First-principles data

Crystal, Space group, Theory, Bader partial charge averaged over Mn sites [e], Bader partial charge averaged over O sites [e], Bader partial charge averaged over F sites [e]
Mn2O3F, Imma, r²SCAN+U, 1.99, -1.08, -0.74